Computed values

Crystal & Space group & Case & Functional & Result \\
\hline
Ta3Nb3Al4 & Amm2 & on the lattice of Ta3Nb3Ga4 & r2SCAN meta-GGA & mean distance to the nearest neighbour 2.572 Å; mean distance from the Al site to its 9 nearest neighbours 2.670 Å \\
CrTaTe4 & P2/m & - & DFT-LDA & density of states within about 0.2 eV of the Fermi level 0.456 states/eV per atom; spin polarisation near the Fermi level -2.12 %; largest spin moment on one atom 2.449 μB \\